Computed values

Crystal	Space group	System	Method	Remark	Result
Sc<sub>5</sub>Ag<sub>4</sub>Cd	P4/mmm	-	WC	doubtful: the average over energy may be far from the value at the Fermi level itself, and can even change the other way	electronic density of states near the Fermi level (within about 0.2 eV) 0.903 states/eV per atom
Ni<sub>3</sub>GeTe<sub>2</sub>	P6<sub>3</sub>/mmc	-	DFT-r2SCAN	-	computed energy band gap 0.0 eV
CdInAsS	R3m	-	B1WC	-	computed energy band gap 0.9 eV
Hg<sub>3</sub>SeTe<sub>2</sub>	I-4m2	at p = 2 GPa	Stillinger-Weber (force field)	without LO-TO splitting	highest-frequency Γ mode without LO–TO splitting 211 cm⁻¹
ordered GaAs<sub>0.5</sub>Sb<sub>0.5</sub>	Aem2	-	DFT-PBEsol	-	volume per atom 25 Å3/atom
NaAg<sub>3</sub>HfS<sub>4</sub>	Ima2	-	PET-MAD-S 1.6 (machine-learned potential)	-	formation enthalpy -0.8 eV/atom
In5NP2As2	R3m	-	GFN1-xTB (tight binding)	-	volume per atom 25 Å3/atom
C<sub>6</sub>H<sub>2</sub>B<sub>2</sub>Cl<sub>2</sub>O<sub>4</sub>	P-1	at p = 2 GPa	GW (G₀W₀@r2SCAN)	-	computed energy band gap 5.5 eV
Al7P3As3Sb	Imm2	-	PET-OMAD-S (machine-learned potential)	-	volume per atom 23 Å3/atom
CaZrSeO6	P312	-	DFT-HSE06	-	computed energy band gap 3.9 eV
Ta<sub>4</sub>Ir	I4/m	-	BEEF-vdW	-	electronic density of states near the Fermi level (within about 0.2 eV) 0.612 states/eV per atom
InSeS	P2<sub>1</sub>/c	-	PET-MAD-S 1.6 (machine-learned potential)	without LO-TO splitting	highest-frequency Γ mode without LO–TO splitting 342 cm⁻¹